DFT results

In5Al2GaP3Sb5 (Pm) by PBEsol → mixing energy relative to In5Ga3P3Sb5 and In5Al3P3Sb5 in the Pm structure 1.673 meV/atom